Simulation summary

Within r2SCAN, an In atom (bonded to 5 O; to 6 O without the defect; 2.49 Å from the defect) at an O vacancy (charge +2; the missing O was bonded to 2 In and 1 Ga; nearest metals Ga at 2.1 Å, In at 2.5 Å, In at 2.7 Å, In at 3.1 Å and In at 3.2 Å) in amorphous In-Ga oxide (In:Ga = 3:1) (remark: such values missed their lab check, which had only other elements; a learned potential made the glass) is found to have a C_Q(¹¹⁵In) of -278 MHz and an EFG asymmetry parameter η of 0.47.
An O atom (bonded to 2 Ga and 1 Zn; 3.25 Å from the defect) at an O vacancy with one H 3.9 Å away (charge -1; as H on metal; the missing O was bonded to 4 Zn; the metals nearest to the vacant site are Zn at 1.6 Å, Zn at 1.8 Å, Zn at 1.9 Å, Zn at 2.1 Å and Zn at 2.9 Å) in amorphous GaZnO_x (Ga/Zn = 1/2) was studied in HSE06 on r2SCAN geometries (remark: such values missed their lab check; a learned potential made the glass; it may ionize in a larger cell; metals trap two of the electrons, and in HSE06 such forms are almost never as stable as charge +1), where its NQCC C_Q for ¹⁷O equals 5.36 MHz.
Ir on Zn's site in wurtzite ZnO in P63mc (charge +2, spin 1/2, about Cs symmetry, nucleus: O with 4 Zn at 1.94 to 1.98 Å, 3.93 Å from the atom with the most spin) was studied in PBEsol on HSE06 geometries (remark: sensitive to the k-mesh), where its quadrupolar coupling constant χ of oxygen-17 equals 0.18 MHz and its Voronoi spin population of the atom equals 0.011 electrons.
the reaction Al(CH3CH(CH2)CH3)3I* + ZrI3* → Al(CH3CH(CH2)CH3)2I* + Zr(CH3CH(CH2)CH3)I3* on Al-terminated D023-ZrAl3(110) was studied in harmonic transition-state theory on rev-vdW-DF2 (remark: this method missed its lab check on barriers), where its log₁₀(k_−1/s⁻¹), reverse step, per site with θ = 1 for each reacting adsorbate, T = 300 °C equals -2.1.
Within RPBE on rescaled r2SCAN geometries, P trapped at a vacancy of Si in VSi2 in P6222 (P next to 5 V and 9 Si, including the vacancy's formation, P taken from PH3 with release of H2, removed Si referred to the pure element) (remark: not checked against measurements) is found to have a solution energy E_sol excluding zero-point energy of 0.13 eV and a ZPE-corrected solution energy (ZPE from r2SCAN) of -0.05 eV.
Within r2SCAN+rVV10, a 5-atom Re cluster on bare monoclinic HfO2(-111) (unreacted with the surface) (remark: this method missed its lab check; the flat form isn't level) is found to have a relative energy of the upright or heaped isomer with respect to the flat-lying isomer of -1.73 eV.
Within B3LYP-D4/C-PCM, the third intermediate in the aqueous cleavage of the Si-Si bond of SiF3-SiH2SiH3 (a cluster model of silicon) by OH⁻ (3 further explicit waters, etchant at 1 mol/L, associative path; at this point: with the bond broken and a new group on the center) is found to have a Si–Si(leaving group) distance of 4.567 Å, a Si–O distance to the incoming group of 1.576 Å and an angle θ between the newly formed bond and the bond to the leaving group (LG) of 67 °.
Within r2SCAN, the (011) surface of Cu3Sn in Pmmn (D0a structure, axes b < c < a, 16.0 Å slab, relaxed in the 1×1 cell, cut between atomic planes 0.61 Å apart, with Cu outermost on both sides, for the Cu atom 0.99 Å below the outermost atom) is found to have an out-of-plane displacement Δz from the bulk site (positive outward) of -0.15 Å, a lateral atomic relaxation from the bulk-truncated position of 0.19 Å, a Bader charge of -0.11 e and a minimum Cu-Cu distance of 2.504 Å.
The etch step (*Si)SiH3 → *SiH + SiH2(g) (SiH2 leaving; once the site has reacted with 2 H2) on (2×1) Si0.5Ge0.5(100) with one hydrogen atom chemisorbed on each atom of the surface dimers (the Si atom with initial neighbours H 1.48 Å, H 1.48 Å, H 1.49 Å, Si 2.35 Å, cleaving both its 1.48 Å and its 2.35 Å bond, 1.22 nm² slab cell) was studied in HSE06-D3(BJ)//r2SCAN+rVV10 (remark: its k-points omit Γ, so the gap may be too wide; one random arrangement of the alloy; the saddle covers only part of the step), where its theoretical E_g of the thin slab at the TS, surface states included equals 2.21 eV.
The band of the antisymmetric C-H stretch of CH3 bonded to Si (the lower in wavenumber of 2 such; one mode per cell) at the reacting site after the step SiMe3(NMe2) → SiMe3* + NMe2* on clean β-Si3N4(0001) surface (1.5 nm² surface cell) was studied in rev-vdW-DF2 (remark: the product may have lower forms), where its mean internuclear distance r of the bonds taking part in the stretch equals 1.104 Å.
Within HSE06, a dangling bond on a Si atom bonded to three N, with H added, near the interface of Si3N4 on the polar orientations of GaN (5.1 Å deep in a-Si3N4 on N-face GaN (000-1), interface 2) (remark: one site in one model; a lower structure may be missing; not checked against measurements) is found to have an energy of reaction for passivation, with the atomic chemical potential fixed by H2 molecules and E_F at the centre of the GaN band gap (negative if energy is released) of -1.73 eV.
Within HSE06 on r2SCAN geometries, an O atom (bonded to 2 Ga and 1 Zn; 3.35 Å from the defect) at an O vacancy holding one H (charge -1; as H on metal; the missing O was bonded to 1 Ga and 3 Zn; nearest metals Zn at 1.5 Å, Ga at 1.7 Å, Zn at 2.0 Å, Zn at 2.3 Å and Ga at 3.5 Å) in amorphous oxide with a metal composition of In:Ga:Zn = 1:3:6 (remark: such values missed their lab check; a learned potential made the glass; metals trap two of the electrons, and in HSE06 such forms are almost never as stable as charge +1) is found to have a NQCC C_Q for ¹⁷O of 5.87 MHz.
Hf impurity in Os in P63/mmc was studied in PBEsol on r2SCAN geometries (remark: the same calculation in r2SCAN missed its lab check on differences between solutes), where its equilibrium E_a for diffusion via vacancies, from the ground-state site equals 6.28 eV.
a supported Sn_6 cluster on W(110) with a half-monolayer (2×1) adlayer of O in 3-fold hollows (putative global minimum, unreacted with the surface) was studied in r2SCAN+rVV10 (remark: this method missed its lab check; a larger cell may hold a lower, longer shape; the flat form isn't level), where its energy to split into supported clusters of 4 and 2 atoms equals 0.18 eV.
A Mn-for-Al substitution in AlN (charge -1, spin 5/2, about C3v symmetry, nucleus: Mn with 4 N at 2.06 to 2.08 Å, part of the defect and with the most spin) was studied in r2SCAN on HSE06 geometries (remark: not checked against measurements), where its ⁵⁵Mn NQCC (eQV_zz/h) equals 6.29 MHz.
rutile TiO2 with 1 Sr for Ti and 2 Ta for Ti in 16 formula units (lowest arrangement found, stress-free, space group P1, the ideal rutile cell's axes a ≤ b, single domain at 0 K and fixed strain) was studied in LDA (remark: the same calculation in r2SCAN+rVV10 missed its lab check; the rutile cell can't hold a distortion that may lower it; the cell is polar, so this may be a frozen ferroelectric's response; undoped rutile TiO2 comes out much too soft), where its effective k value along c over ±1 MV/cm equals 260, its induced polarization P_ind at E = 1 MV/cm (along c, stiffer polarity) equals 16.38 μC/cm2, its energy-storage density W at E = 1 MV/cm (E ∥ c, stiffer polarity) equals 7.49 J/cm³, its induced polarization at 1 MV/cm in the softer direction along the c axis equals 29.42 μC/cm2 and its stored energy density at 1 MV/cm along c (softer field polarity) equals 16.94 J/cm³.
Within PBEsol ΔSCF on HSE06 geometries, an O atom (bonded to 4 Al at 1.84 to 1.90 Å; 4.4 Å from the defect's centre; 3.5 Å into the amorphous Al2O3 from the interface) at an O vacancy (charge +2; 5.1 Å into the amorphous Al2O3 from the interface) in a stack of amorphous HfO2 on amorphous Al2O3 (remark: atoms' shifts narrowly missed their lab check; one small model of the interface; includes a wider rearrangement of the stack) is found to have a change in the same atom's O 1s binding energy on introducing the defect of 1.99 eV, a contribution of initial-state effects to the oxygen 1s XPS shift compared with the same atom without the defect of 2.07 eV and a final-state contribution to the O 1s core-level shift relative to the same atom without the defect of -0.08 eV.
RuSi in Pm-3m (isotropic in-plane tensile strain, (100) orientation, out-of-plane lattice spacing optimized) was studied in r2SCAN, where its lowest Christoffel eigenvalue ρv² over all propagation directions (4% biaxial strain) equals 40.0 GPa and its lowest Christoffel eigenvalue ρv² over all propagation directions (6% biaxial strain) equals 25.6 GPa.
An In atom (bonded to 5 O; 3.86 Å from the defect) at an O vacancy (charge +2; the missing O was bonded to 3 In and 1 Ga; nearest metals In at 2.4 Å, In at 2.5 Å, Ga at 2.6 Å, In at 2.8 Å and Zn at 3.4 Å) in amorphous oxide with a metal composition of In:Ga:Zn = 5:1:6 was studied in r2SCAN (remark: such values missed their lab check, which had only other elements; a learned potential made the glass; the sign means little, as η is near 1), where its C_Q(¹¹⁵In) equals -248 MHz and its EFG asymmetry parameter η equals 0.91.
Within HSE06 on r2SCAN+rVV10 geometries, an NbOI2-type monolayer of ZrOI2 (relaxed from a polar start) (remark: not checked against measurements; it has no polar well) is found to have a theoretical band gap of 1.91 eV.
Within rev-vdW-DF2, an ordered monolayer of the phosphonic acid C4H11O3P (R-PO(OH)2 → RPO3* + H2, R = butyl) on Cu(111) (clean surface) (remark: not checked against measurements; a small difference, which magnifies errors; at one density or more, the molecules pull a cation off the surface, and may etch it) is found to have an incremental reaction energy per added molecule (4.55 → 5.21 nm⁻², negative if exothermic) of 0.7 eV.
Within r2SCAN+rVV10, zinc blende Zn0.67Mg0.33O with Ce on 4.17% of the cation sites and compensating vacancies on 4.17% of the cation sites (stress-free, one quasi-random Zn28Mg16Ce2O48 cell) is found to have a Bader charge of Zn (average) of 1.26 e, a Bader charge of Mg (average) of 1.73 e, a Bader charge of Ce (average) of 2.34 e and a Bader charge of O (average) of -1.41 e.
Within transition-state theory on r2SCAN+rVV10, the reaction Ga-O + NH3 → Ga-NH2 + H-O of one molecule with one Ga-O bond in Ga2O3 in the amorphous state (representative scissile bond of 1.84 Å, attacked Ga center 4-fold coordinated by O, departing O 3-fold by Ga, angled 114° and 114° from that bond) (remark: not checked against measurements; a learned potential made the glass; other bonds change too; may be several orders of magnitude too high; the search is unsure in glasses with a metal; includes the molecule's move from another atom, where it may react more easily; the attacked bond doesn't fully break; no tunnelling or back reaction) is found to have a decadic logarithm of the rate coefficient in s⁻¹ for a molecule in the site neighbouring the bond at 25 °C of -21.9.
Within PBEsol on r2SCAN+rVV10 geometries, lanthanum replacing zirconium paired with a vacancy of oxygen at the 180-degree domain wall on (010) in polar orthorhombic (Pca21) ZrO2 (tetragonal order retained and polar layers in registry across the DW, defect charge +1, sites (0, 0, 0) and (0.25, -0.25, -0.25) of the nonpolar reference cell, O site coordination 3, 1 pair/54 Å² of DW, DW propagation by intra-tetrahedral O displacement) (remark: not checked against measurements) is found to have a clean-wall barrier for an equal wall area of 0.098 eV.
Within PBEsol on HSE06 geometries, the model's 7 O atoms bonded to two Al and one Zn in the amorphous Al2O3 in a stack of a-Al2O3 on a-InGaZn4O7 (remark: atoms' shifts narrowly missed their lab check; one small model of the interface) is found to have a mean initial-state O 1s BE shift vs. the mean line inside the a-Al2O3 of 0.26 eV, a minimum initial-state O 1s core-level shift relative to the mean line inside the amorphous Al2O3 of -0.20 eV and a highest initial-state O 1s binding energy shift with respect to the average inside the a-Al2O3 of 0.68 eV.
Within HSE06 ΔSCF, an O atom (bonded to 3 Al at 1.73 to 2.15 Å; 4.5 Å from the defect's centre; 3.4 Å into the amorphous Al2O3 from the interface) at an O vacancy (charge 0; 2.6 Å into the amorphous Al2O3 from the interface) in a stack of a-Al2O3 on (-201)-oriented β-Ga2O3 (remark: atoms' shifts narrowly missed their lab check; one small model of the interface; the glass has partly ordered; includes this model's interface dipole) is found to have a core-level O 1s binding-energy shift relative to the mean line inside the β-Ga2O3 without the defect of -0.10 eV.
A defect pair of an Y-for-Ti substitution and a N-for-O substitution in anatase (TiO2) (charge +1, spin 1/2, about Cs symmetry, nucleus: O with 3 Ti at 1.91 to 1.99 Å, 2.7 Å from the atom with the most spin, mean of 2 alike) was studied in r2SCAN on HSE06 geometries (remark: the sign means little, as η is near 1), where its quadrupolar coupling constant χ of oxygen-17 equals -0.77 MHz.
Within binary-encounter-Bethe (BEB) theory on G0W0 levels//ωB97X-D3(BJ), gaseous V(OH)4 (name: tetrahydroxovanadium) (remark: not checked against measurements) is found to have a maximum total EI cross section of 12.0 Å² and an incident electron energy at maximum ionization cross section of 94 eV.
An O atom (bonded to 1 Ga and 3 Zn at 1.88 to 2.16 Å) in amorphous GaZnO_x (Ga/Zn = 1/5) (quenched structure 5, no defects) was studied in HSE06 on r2SCAN geometries (remark: such values missed their lab check; a learned potential made the glass), where its NQCC C_Q for ¹⁷O equals 4.20 MHz.
Within harmonic transition-state theory on RPBE//rev-vdW-DF2, Si2Cl6* → SiCl2SiCl3* + Cl* on the Ni/Si-terminated NiSi(010) surface (lattice parameters b < a < c) (remark: DFT didn't follow the whole path) is found to have a log₁₀(k_−1/s⁻¹), reverse step, per site with θ = 1 for each reacting adsorbate, T = 300 °C of -1.2 and a log10 of the reaction probability per gas-surface collision at 300 °C of -17.1.
Within RPBE//rev-vdW-DF2, the reaction Ru(acac)2(CO)2* → Ru(acac)(CO)2* + acac* on Ru(0001) precovered with 15.7 Zn per nm² (1.59 nm² cell, acac: acetylacetonate) (remark: DFT didn't follow the whole path) is found to have a transition-state level on the energy profile, with the gas-phase reactant as zero of 2.21 eV.
Within r2SCAN+rVV10, Ga_1 on clean TiN(100) is found to have a nearest-neighbor N distance at the saddle point of the minimum-barrier hop of 2.46 Å, a transition-state height above the clean surface's topmost atom, for the lowest-barrier hop of 1.97 Å, a net Bader charge at the saddle point of the lowest-energy hopping path of 0.00 e and a size of the adatom's Hirshfeld spin moment at the activated state of the easiest hop of 0.00 Bohr magnetons.